Calculated properties

| Crystal | System | Functional | Remark | Total IR absorption intensity of these bonds' stretches in the step's product state (E-field along the surface normal) [km/mol] |
|---|---|---|---|---|
| Si(100)-(2×1) with 0.5 ML OH and 0.5 ML H (one of each on every dimer, OH all on one side of the row) | those unreacted Si-H bonds that were held in place (2 per cell) around the step O-H* + MoO2Cl2 → O-MoO2Cl* + HCl, cell area 1.2 nm² | finite-field PBEsol | not checked against measurements; the product may have lower forms; each bond is taken as a local mode | 16 |
| OH-terminated amorphous SiO2 (4.1 OH nm⁻²) | those unreacted O-H bonds that were held in place (1 per cell) around the step O-H* + O-HfCl3* → (O)2HfCl2* + HCl (earlier: HfCl4 binds at O-H and loses Cl as HCl), cell area 1.5 nm² | finite-field PBEsol | not checked against measurements; one small patch, and a learned potential made the glass; the product may have lower forms; each bond is taken as a local mode | 0.0 |